DFT results

## gaseous SnH2Et⁺, singlet, cation of: ethyldihydridotin
ωB97X-D3(BJ) results
Hirshfeld atomic charge of Sn: 0.89 e
q_Hirshfeld of each terminal H on the central Sn: -0.01 e
Hirshfeld charge of the ethyl ligand: 0.13 e

## gaseous SnMe2Br2, name: dibromodimethyltin
ωB97X-D3(BJ) results
Hirshfeld atomic charge of Sn: 0.51 e
net Hirshfeld charge of each methyl (CH3) ligand: -0.06 e
Hirshfeld atomic charge of each Br: -0.19 e

## gaseous SnO2⁺, doublet, cation of: tin dioxide
ωB97X-D3(BJ) results
Hirshfeld atomic charge of Sn: 1.28 e
Hirshfeld q_min(O): -0.25 e
most positive Hirshfeld charge on a single O atom: -0.04 e
Hirshfeld N_α − N_β for the Sn atom: 0.03
lowest Hirshfeld spin population on a single O atom: 0.00
highest oxygen atomic spin population (Hirshfeld): 0.97

## gaseous SnCl3(O2CH)⁺, doublet, rearranged, cation of: trichloro(formato)tin
ωB97X-D3(BJ) results
Hirshfeld atomic charge of Sn: 0.74 e
Hirshfeld q_min(Cl): -0.02 e
most positive Hirshfeld charge on a single Cl atom: 0.06 e
Hirshfeld N_α − N_β for the Sn atom: 0.01
lowest Hirshfeld spin population on a single Cl atom: 0.00
highest chlorine atomic spin population (Hirshfeld): 0.28

## gaseous Sn(O2CH)2⁻, doublet, rearranged, anion of: bis(formato)tin
ωB97X-D3(BJ) results
Hirshfeld atomic charge of Sn: 0.07 e
Hirshfeld N_α − N_β for the Sn atom: 0.88

## gaseous SnF4(OMe2)⁺, doublet, in loosely held pieces, cation of: (dimethyl ether)tetrafluorotin
ωB97X-D3(BJ) results
Hirshfeld atomic charge of Sn: 1.01 e
Hirshfeld q_min(F): -0.24 e
most positive Hirshfeld charge on a single F atom: -0.21 e
Hirshfeld N_α − N_β for the Sn atom: 0.00
Hirshfeld spin on each F: 0.00

## gaseous SnCl3(StBu)⁻, doublet, anion of: (tert-butanethiolato)trichlorotin
ωB97X-D3(BJ) results
Hirshfeld atomic charge of Sn: 0.33 e
Hirshfeld q_min(Cl): -0.37 e
most positive Hirshfeld charge on a single Cl atom: -0.30 e
Hirshfeld charge on the tert-butanethiolato ligand: -0.30 e
Hirshfeld N_α − N_β for the Sn atom: 0.43
lowest Hirshfeld spin population on a single Cl atom: 0.07

## gaseous SnCl3(StBu)⁺, doublet, cation of: (tert-butanethiolato)trichlorotin
ωB97X-D3(BJ) results
Hirshfeld atomic charge of Sn: 0.59 e
Hirshfeld atomic charge of each Cl: -0.07 e
Hirshfeld charge on the tert-butanethiolato ligand: 0.61 e
Hirshfeld N_α − N_β for the Sn atom: 0.03
Hirshfeld spin on each Cl: 0.00
Hirshfeld spin population on the tert-butanethiolato ligand: 0.96

## gaseous SnF4(PMe3)⁻, doublet, anion of: tetrafluoro(trimethylphosphine)tin
ωB97X-D3(BJ) results
Hirshfeld atomic charge of Sn: 0.39 e
Hirshfeld q_min(F): -0.39 e
most positive Hirshfeld charge on a single F atom: -0.34 e
Hirshfeld charge on the trimethylphosphine ligand: 0.11 e
Hirshfeld N_α − N_β for the Sn atom: 0.58
lowest Hirshfeld spin population on a single F atom: 0.01

## gaseous Sn(SiMe3)Cl3⁻, doublet, anion of: trichloro(trimethylsilyl)tin
ωB97X-D3(BJ) results
Hirshfeld atomic charge of Sn: 0.25 e
Hirshfeld charge on the trimethylsilyl ligand: -0.12 e
Hirshfeld atomic charge of each Cl: -0.38 e
Hirshfeld N_α − N_β for the Sn atom: 0.50
Hirshfeld spin population on the trimethylsilyl ligand: 0.10
Hirshfeld spin on each Cl: 0.13

## gaseous SnCp(OH)⁻, doublet, rearranged, anion of: (cyclopentadienyl)(hydroxo)tin
ωB97X-D3(BJ) results
Hirshfeld atomic charge of Sn: -0.03 e
Hirshfeld N_α − N_β for the Sn atom: 0.84

## gaseous SnCl(OH)2⁺, singlet, cation of: chlorodihydroxotin
ωB97X-D3(BJ) results
Hirshfeld atomic charge of Sn: 1.06 e
Hirshfeld atomic charge of Cl: 0.04 e
Hirshfeld q(OH) per ligand: -0.04 e

## gaseous SnMe2I, name: iododimethyltin
ωB97X-D3(BJ) results
Hirshfeld atomic charge of Sn: 0.37 e
net Hirshfeld charge of each methyl (CH3) ligand: -0.10 e
Hirshfeld atomic charge of I: -0.18 e
Hirshfeld N_α − N_β for the Sn atom: 0.65
Hirshfeld spin density on each methyl ligand: 0.12
Hirshfeld N_α − N_β for the I atom: 0.12

## gaseous SnFI⁻, doublet, anion of: fluoroiodotin
ωB97X-D3(BJ) results
Hirshfeld atomic charge of Sn: -0.15 e
Hirshfeld atomic charge of F: -0.41 e
Hirshfeld atomic charge of I: -0.44 e
Hirshfeld N_α − N_β for the Sn atom: 0.89
Hirshfeld N_α − N_β for the F atom: 0.04
Hirshfeld N_α − N_β for the I atom: 0.07

## gaseous Sn(nBu)Cl2, name: butyldichlorotin
ωB97X-D3(BJ) results
Hirshfeld atomic charge of Sn: 0.44 e
Hirshfeld charge on the butyl ligand: 0.00 e
Hirshfeld atomic charge of each Cl: -0.22 e
Hirshfeld N_α − N_β for the Sn atom: 0.60
Hirshfeld spin population on the butyl ligand: 0.22
Hirshfeld spin on each Cl: 0.08

## gaseous SnH2(CF3)⁺, singlet, cation of: dihydrido(trifluoromethyl)tin
ωB97X-D3(BJ) results
Hirshfeld atomic charge of Sn: 0.92 e
Hirshfeld atomic charge of each H: 0.02 e
Hirshfeld charge of the trifluoromethyl group: 0.05 e

## gaseous SnF4(py), name: tetrafluoro(pyridine)tin
ωB97X-D3(BJ) results
Hirshfeld atomic charge of Sn: 0.80 e
Hirshfeld atomic charge of each F: -0.29 e
Hirshfeld charge on the pyridine ligand: 0.35 e

## gaseous SnH3Et⁻, doublet, anion of: ethyltrihydridotin
ωB97X-D3(BJ) results
remark: the ion is at best metastable
Hirshfeld atomic charge of Sn: -0.09 e
minimum Hirshfeld atomic charge among terminal H atoms on the central Sn: -0.21 e
maximum Hirshfeld charge q of an individual terminal H on the central Sn atom: -0.17 e
Hirshfeld charge of the ethyl ligand: -0.33 e
Hirshfeld N_α − N_β for the Sn atom: 0.54
minimum Hirshfeld spin population on a terminal H atom bonded to the central Sn: 0.00

## gaseous SnF2(NH2), name: amidodifluorotin
ωB97X-D3(BJ) results
Hirshfeld atomic charge of Sn: 0.65 e
Hirshfeld atomic charge of each F: -0.30 e
Hirshfeld partial charge on the amido ligand: -0.05 e
Hirshfeld N_α − N_β for the Sn atom: 0.57
Hirshfeld spin on each F: 0.07
Hirshfeld spin on NH2: 0.28

## gaseous SnMe3(SiCl3)⁻, doublet, anion of: trimethyl(trichlorosilyl)tin
ωB97X-D3(BJ) results
Hirshfeld atomic charge of Sn: 0.33 e
net Hirshfeld charge of each methyl (CH3) ligand: -0.20 e
Hirshfeld charge on the trichlorosilyl ligand: -0.73 e
Hirshfeld N_α − N_β for the Sn atom: 0.24
lowest Hirshfeld spin population among the CH3 ligands: 0.02
highest spin population of a single coordinated methyl group from Hirshfeld analysis: 0.08

## gaseous SnMe3(NCO)⁻, doublet, anion of: (isocyanato)trimethyltin
ωB97X-D3(BJ) results
Hirshfeld atomic charge of Sn: 0.35 e
least positive methyl ligand charge (Hirshfeld): -0.27 e
most positive Hirshfeld ligand charge q(CH3): -0.22 e
Hirshfeld charge on the isocyanato ligand: -0.63 e
Hirshfeld N_α − N_β for the Sn atom: 0.57
lowest Hirshfeld spin population among the CH3 ligands: 0.04

## gaseous SnCl2(OMe2), name: dichloro(dimethyl ether)tin
ωB97X-D3(BJ) results
Hirshfeld atomic charge of Sn: 0.38 e
Hirshfeld q_min(Cl): -0.28 e
most positive Hirshfeld charge on a single Cl atom: -0.27 e
Hirshfeld charge on the dimethyl ether ligand: 0.18 e

## gaseous SnH3(OMe), name: trihydrido(methoxo)tin
ωB97X-D3(BJ) results
Hirshfeld atomic charge of Sn: 0.50 e
minimum Hirshfeld atomic charge among terminal H atoms on the central Sn: -0.08 e
maximum Hirshfeld charge q of an individual terminal H on the central Sn atom: -0.07 e
Hirshfeld partial charge on the methoxido ligand: -0.26 e

## gaseous SnH2Et⁻, singlet, anion of: ethyldihydridotin
ωB97X-D3(BJ) results
Hirshfeld atomic charge of Sn: -0.26 e
q_Hirshfeld of each terminal H on the central Sn: -0.19 e
Hirshfeld charge of the ethyl ligand: -0.36 e

## gaseous SnF⁻, triplet, anion of: tin monofluoride
ωB97X-D3(BJ) results
Hirshfeld atomic charge of Sn: -0.57 e
Hirshfeld atomic charge of F: -0.43 e
Hirshfeld N_α − N_β for the Sn atom: 1.92
Hirshfeld N_α − N_β for the F atom: 0.08

## gaseous SnCl2(NMe2), name: dichloro(dimethylamido)tin
ωB97X-D3(BJ) results
Hirshfeld atomic charge of Sn: 0.33 e
Hirshfeld atomic charge of each Cl: -0.29 e
partial charge of the N(CH₃)₂ ligand by Hirshfeld partitioning: 0.24 e
Hirshfeld N_α − N_β for the Sn atom: 0.02
Hirshfeld spin on each Cl: 0.01
Hirshfeld spin on the dimethylamide ligand: 0.95

## gaseous SnCl3Br, name: bromotrichlorotin
ωB97X-D3(BJ) results
Hirshfeld atomic charge of Sn: 0.53 e
Hirshfeld atomic charge of each Cl: -0.15 e
Hirshfeld atomic charge of Br: -0.09 e

## gaseous SnH3(iPr)⁻, doublet, anion of: trihydrido(isopropyl)tin
ωB97X-D3(BJ) results
remark: the ion is at best metastable
Hirshfeld atomic charge of Sn: -0.07 e
minimum Hirshfeld atomic charge among terminal H atoms on the central Sn: -0.20 e
maximum Hirshfeld charge q of an individual terminal H on the central Sn atom: -0.17 e
q_Hirshfeld(iPr): -0.36 e
Hirshfeld N_α − N_β for the Sn atom: 0.53
minimum Hirshfeld spin population on a terminal H atom bonded to the central Sn: 0.01

## gaseous Sn(dmamp), name: (1-dimethylamino-2-methyl-2-propoxo)tin
ωB97X-D3(BJ) results
Hirshfeld atomic charge of Sn: 0.08 e
Hirshfeld charge on the 1-dimethylamino-2-methyl-2-propoxo ligand: -0.08 e
Hirshfeld N_α − N_β for the Sn atom: 0.84
Hirshfeld spin population on the 1-dimethylamino-2-methyl-2-propoxo ligand: 0.16

## gaseous SnCl2(NH2)⁺, singlet, cation of: amidodichlorotin
ωB97X-D3(BJ) results
Hirshfeld atomic charge of Sn: 0.90 e
Hirshfeld atomic charge of each Cl: 0.01 e
Hirshfeld partial charge on the amido ligand: 0.07 e

## gaseous SnH2(iPr)⁻, singlet, anion of: dihydrido(isopropyl)tin
ωB97X-D3(BJ) results
Hirshfeld atomic charge of Sn: -0.24 e
q_Hirshfeld of each terminal H on the central Sn: -0.19 e
q_Hirshfeld(iPr): -0.37 e

## gaseous SnCl3(NEt2)⁺, doublet, cation of: trichloro(diethylamido)tin
ωB97X-D3(BJ) results
remark: the ion is at best metastable
Hirshfeld atomic charge of Sn: 0.64 e
Hirshfeld atomic charge of each Cl: -0.07 e
q_Hirshfeld(NEt2): 0.57 e
Hirshfeld N_α − N_β for the Sn atom: 0.03
Hirshfeld spin on each Cl: 0.00
net Hirshfeld spin of the N(C2H5)2 fragment: 0.97